First-principles data

compound & symmetry & system & method & remark & result \\
\hline
gaseous SiF3Br & - & name: bromotrifluorosilane & ωB97M-V//ωB97X-D3(BJ) & - & cation relaxation energy (E$_{relaxed}$ − E$_{neutral}$ geometry) -0.55 eV \\
the aqueous conversion of [Hf(HO2)(OH)(H2O)5]²⁺ (dodecahedral, singlet, ligand bound by 1 O and 1 OH, protonated at coordinated O) to [Hf(HO2)(OH)(H2O)4]²⁺ (pentagonal bipyramidal, singlet, ligand bound by 1 O and 1 OH, protonated at coordinated O) & - & balanced by liquid water; ligand, in any protonation state: peroxide & ωB97M-V/SMD//B3LYP-D4 with 12 explicit outer waters and a learned potential's vibrations & not checked against measurements; unsure by about 10 kJ/mol & ΔG°(25 °C) 1.0 kJ/mol \\
dissociation of adsorbed CHCHCHCCHO into adsorbed CCHCHCCHO and H on Ir(111) & - & - & RPBE//rev-vdW-DF2 & not checked against measurements & energy change of the surface reaction, each species adsorbed on its own 0.07 eV \\
gaseous Rh(C2H4) & - & name: (ethylene)rhodium & ωB97M-V without VV10//ωB97X-D3(BJ) & - & dipole moment μ 1.60 D \\
bare In0.5Ga0.5As(110) & - & etch step HF(g) → F (on 1 In) + H (on 1 As) (HF splitting its H-F bond, starting over In and As), 1.46 nm² cell & RPBE//r²SCAN+rVV10 & not checked against measurements; the alloy is an ordered stand-in & ΔE‡ relative to the adsorbed reactants 0.36 eV; transition-state energy minus the sum of the isolated reactant energies 0.10 eV; reverse activation barrier 0.29 eV \\
ReO⁻ + O dissociation channel of electron attachment to an isolated ReO$_2$ molecule & - & - & B2GP-PLYP-D3(BJ)//ωB97X-D3(BJ) & not checked against measurements & 0 K thermochemical threshold energy 5.42 eV \\
gas-phase protolysis SiH3N(CH3)2 + N2H4 → SiH2(N(CH3)2)(NHNH2) + H2 & - & - & CCSD(T)//ωB97X-D3(BJ) & - & Δ$_r$H(298 K) -58.5 kJ/mol \\
Au & Fm-3m & r2SCAN structure & LAK & - & specific Sharvin conductance, (001) plane 0.870 ×10¹⁵ S/m²; specific Sharvin conductance, (110) plane 0.905 ×10¹⁵ S/m²; specific Sharvin conductance, (111) plane 0.850 ×10¹⁵ S/m² \\
reaction Si3H8* + Cl* → SiH3SiH2SiH2* + HCl* on Si-terminated C54-TiSi2(111) precovered with 10.3 Cl per nm² & - & 1.36 nm² cell & harmonic transition-state theory on rev-vdW-DF2 & this method missed its lab check on clean surfaces' barriers; the surface itself rearranges; the layer rearranges into a lower form than its reference; an adsorbed state may be short-lived; the layer has a lower arrangement that the search missed; the barrier may be too high, as the path starts above the reactants' lowest state; may include a further rebuilding of the surface & log10 of the reverse rate constant in s⁻¹ at 300 °C, per site at unit coverages -6.8 \\
SiH3SiHSiH3 adsorbed on Ni-terminated δ-Ni2Si(100) (axes b < a < c) & - & - & rev-vdW-DF2 & a bond is so stretched that an adsorbate may be little more than its pieces; some starts fell apart, so it may be short-lived & nearest surface Ni distance from adsorbate Si 2.28 angstrom; nearest surface Ni distance from adsorbate H 1.54 angstrom; shortest Si-Si bond length at the adsorbate/surface interface 2.64 angstrom; longest Si-H bond length in the adsorbate 1.77 angstrom; Si-Si bond length of the adsorbed species 2.50 angstrom \\
HCl* → Cl* + H* on Cl-precovered Mo(110) (5.3 Cl atoms/nm²) & - & 1.12 nm² cell & rev-vdW-DF2 & not checked against measurements; an adsorbed state may be short-lived; the layer rearranges into a higher form than its reference, and a lower one may exist & energy change of the surface reaction, each species adsorbed on its own -1.90 eV \\
BN & F$\bar{4}$3m & 1/2[1$\bar{1}$0](111) slip, in the shuffle set, with 2×10²⁰ free electrons per cm³ & r2SCAN & not checked against measurements & γ$_{us}$ (normal and lateral relaxation) 6898 mJ/m²; normalized displacement at the GSFE curve maximum, with sideways relaxation also allowed 0.5 \\
Si-site Co at the (110) twin boundary in NiSi (MnP structure type) & - & one solute atom per 0.68 nm² & r2SCAN & not checked against measurements; the fracture surfaces are metastable & solute-induced change in the work of separation per solute atom in the Rice-Wang model, solute staying where cleavage leaves it (negative = embrittling) 0.43 eV; areal change in separation energy caused by the solute, with no solute rearrangement to other sites on the fracture surface 0.10 J/m²; ΔE$_{seg}$,surf vs substitutional site in bulk NiSi, as-cleaved solute position, negative if bound -0.40 eV \\
splitting of CH$_3$* into CH$_2$* and H* on the (111) face of rhodium already carrying 7.9 CH$_3$ per square nanometer & - & 1.01 nm² cell & RPBE//rev-vdW-DF2 & not checked against measurements; the layer rearranges into a higher form than its reference, and a lower one may exist; the search may have missed a lower arrangement of the layer & energy change of the surface reaction, each species adsorbed on its own 0.21 eV \\
pair of neutral I and Lu atoms in vacuum & - & lowest electronic state found, relative to the separate atoms & scalar-relativistic CCSD(T) & not checked against measurements & interaction potential at an internuclear distance of 1.2 Å 131.1 eV; interaction potential at an internuclear distance of 1.3 Å 88.73 eV; interaction potential at an internuclear distance of 1.4 Å 61.05 eV; interaction potential at an internuclear distance of 1.5 Å 42.20 eV; interaction potential at an internuclear distance of 1.6 Å 28.41 eV; interaction potential at an internuclear distance of 1.8 Å 11.45 eV \\
reaction 2 Be(BH$_4$)$_2$(s) = Be$_2$B$_4$H$_{16}$(g) & - & chain structure, space group I41cd, 8 formula units per primitive cell & rev-vdW-DF2 & this method missed its lab check on differences between like compounds & change in zero-point vibrational energy (ZPVE) upon sublimation -7.0 kJ/mol \\
wurtzite AlN with Sr on 4.17% of the cation sites and Ge on 4.17% of the cation sites & - & stress-free, one quasi-random Al44Sr2Ge2N48 cell & r2SCAN & the same calculation in r2SCAN+rVV10 missed its lab check & high-frequency dielectric constant perpendicular to the c axis 4.35; high-frequency dielectric constant parallel to the c axis 4.51 \\
vacancy-compensated Sr-doped HfO$_2$ in the antipolar Pbca structure, 3.12% Sr on cation sites, 1.56% V_O on O sites & - & stress-free, one quasi-random Hf31SrO63 cell & r²SCAN+rVV10 & not checked against measurements & smallest pseudocubic lattice constant 4.998 angstrom; intermediate axis length of the pseudocubic unit cell 5.076 angstrom; longest pseudocubic lattice parameter 5.237 angstrom \\
amorphous In-Zn oxide (In:Zn = 1:3) & - & Zn atom (bonded to 5 O; 3.79 Å from the defect) at an O vacancy (charge 0; the missing O was bonded to 1 In and 3 Zn; nearest metals Zn at 1.7 Å, In at 1.9 Å, Zn at 1.9 Å, Zn at 2.2 Å and Zn at 3.0 Å) & r2SCAN & not checked against measurements; a learned potential made the glass; it may ionize in a larger cell; with the core hole its sign may differ & ΔE$_B$(Zn 1s, initial state) with respect to the pristine-film Zn average -0.20 eV; change in the atom's initial-state Zn 1s binding energy on introducing the defect -0.05 eV \\
amorphous oxide with a metal composition of In:Ga:Zn = 2:1:1 & - & O atom (bonded to 2 In and 1 Zn; 3.85 Å from the defect) at an O vacancy holding two H (charge +2; as one H on metal and a hydroxyl; the missing O was bonded to 2 In and 2 Zn; nearest metals Zn at 1.9 Å, In at 2.2 Å, In at 2.2 Å, Zn at 2.6 Å and Zn at 3.5 Å) & HSE06 on r²SCAN geometries & such values missed their lab check; a learned potential made the glass & ¹⁷O C_Q 6.07 MHz \\
CaF2 & Fm-3m & vacancy of Ca next to interstitial H, charge -1 & r2SCAN & - & q$_{Bader}$(F) for one atom 1.5 Å from the defect center -0.81 e; q$_{Bader}$(F) for one atom 1.6 Å from the defect center -0.81 e; average partial charge from Bader analysis of 4 fluorine atoms 2.7 Å away from the defect center -0.83 e; q$_{Bader}$(Ca) for one atom 3.2 Å from the defect center 1.68 e; average partial charge from Bader analysis of 2 fluorine atoms 3.2 Å away from the defect center -0.83 e; average partial charge from Bader analysis of 2 calcium atoms 3.5 Å away from the defect center 1.69 e \\
amorphous InGaZnO$_4$ with a low mass density of 5.24 g cm⁻³ & - & Ga atom (bonded to 4 O; 2.82 Å from the defect) at an O vacancy holding one H (charge +1; as H on metal; the missing O was bonded to 1 In, 1 Ga and 1 Zn; nearest metals Zn at 1.8 Å, In at 2.0 Å, Ga at 2.8 Å, Zn at 3.0 Å and Zn at 3.3 Å) & HSE06 on r²SCAN geometries & such values missed their lab check; a learned potential made the glass; the structure isn't a minimum in HSE06 & ⁷¹Ga C_Q 30.7 MHz \\
aqueous conversion of [VCl(H2O)5]²⁺ (octahedral, triplet) to [VCl(H2O)6]²⁺ (capped trigonal prismatic, triplet) & - & balanced by liquid water & PBE0-D3(BJ)/SMD//B3LYP-D4 with no outer waters & not checked against measurements & ΔG°(25 °C) 44.5 kJ/mol \\
Al$_3$Ti & I4/mmm & 0.2 at.% excess Ti, D022 structure & RPBE + dilute-defect thermodynamics & the same calculation in r2SCAN missed its lab check on diffusion in compounds & basal-plane apparent activation energy for diffusion by the Ti interstitial mechanism at 300 °C, formation plus migration 4.05 eV \\
wurtzite GaN doped with 16.7% Sc on the cation sites & - & (0001) film at +1% biaxial strain, one quasi-random Ga40Sc8N48 cell & r²SCAN+rVV10 & not checked against measurements & cell length a 3.267 angstrom; c-axis lattice parameter 5.157 angstrom \\
diamond cubic Si & Fd$\bar{3}$m & B$_{Si}$–Te$_{Si}$ center, in its lowest form at each charge & HSE06 & - & relaxation volume (charge state +1, electron reservoir at the VBM) -3.9 Å^3; V$_{rel}$ (q = +1, E$_F$ = CBM) -6.8 Å^3; dE_f/dε_∥ ((001) biaxial strain, tension positive, charge state +1, E$_F$ = E$_{VBM}$) 30 meV/%; strain derivative of the defect formation energy for uniaxial stress along [110] (tensile strain positive), charge state +1, E$_F$ at the VBM, minimum over defect orientations 7 meV/%; max. dE_f/dε over orientations (uniaxial stress ∥ [110], tensile ε > 0, q = +1, E$_F$ = E$_{VBM}$) 22 meV/% \\
HfO2/SiO2 on Si(110) & - & O atom (bonded to 2 Si at 1.64 Å with an angle of 129°; 3.0 Å from the defect's centre; 1.5 Å into the amorphous SiO2 from the Si/SiO2 interface at the channel's upper face) at a Si dangling bond (backed by three Si, a centre of the Pb family) (charge 0; spin moment 1 μB; 0.9 Å into the Si from the Si/SiO2 interface at the channel's upper face) in a stack & HSE06 ΔSCF & atoms' shifts narrowly missed their lab check; one small model of the interface; the mean of any spin-split line & O 1s core-level shift relative to the same atom in the defect-free structure 0.09 eV \\
the reaction Ni(C2H5)Cl* → NiCl* + C2H5* on Al/Ni-terminated NiAl(110) & - & - & rev-vdW-DF2 & this method puts whole depositions too far uphill & energy change of the surface reaction, each species adsorbed on its own 0.48 eV \\
AlN(10-10), with one NH2 on each top Al and one H on each top N, after adsorbing 2.2 HCl per nm² & - & 0.93 nm² cell & rev-vdW-DF2//r²SCAN+rVV10 & - & vacuum level shift relative to the unmodified surface, referenced to the electrostatic potential deep in the slab 1.21 eV \\
bulk crystalline ZnF$_2$ & P42/mnm & etch reaction ZnF2(s) + 2 Hacac(g) → Zn(acac)2(g) + 2 HF(g) & r²SCAN+rVV10 & - & net reaction energy per atom removed 1.75 eV \\
gas-phase atomization of GaS to Ga + S & - & - & r²SCAN-D4//ωB97X-D3(BJ) & not checked against measurements & D_0 3.77 eV \\
HfZrO4 & Cmmm & Er on Zr's site & r2SCAN & - & Q$_{Bader}$(Er), q = -1 2.22 e \\